DFT results

- reduced-density amorphous InGaZnO4 (ρ = 5.53 g cm⁻³), H atom (of a hydroxyl; nearest O at 0.973 and 1.96 Å; its O has Zn at 2.05 Å (which has 3 O), In at 2.14 Å (5 O)) at interstitial H (charge -1; as a hydroxyl; nearest metals Zn at 2.6 Å, In at 2.8 Å, Ga at 2.9 Å, Ga at 2.9 Å and In at 3.1 Å): HSE06 on r2SCAN geometries (remark: such values missed their lab check, which had only other elements; a learned potential made the glass; it may ionize in a larger cell; metals trap two of the electrons, and in HSE06 such forms are almost never as stable as charge +1) ²H NMR quadrupolar coupling parameter C_Q 0.271 MHz, EFG asymmetry parameter η 0.04